Simulation summary

Within r²SCAN, substitutional Nb on the Ni site in CuAu-type NiPt (1 of 16 replaced) (remark: doubtful: it includes the strain energy of another functional's geometry) is found to have a substitutional energy of -1.91 eV.
Mg2Cd4Se3S2Te (Cm) was studied in HSE, where its formation energy equals -0.92 eV per atom.
Within PET-OMAD-S (machine-learned potential), a neutral vacant Ge site (site 4 of 7) in SnSi6Ge7 (Cm, #8) (relative to the pure elements, supercell of 42 atoms) is found to have an E_form of 1.61 eV.
intermetallic La3Rh2PtSn3 (P-62m, #189) was studied in r²SCAN, where its formation energy equals -1.00 eV per atom.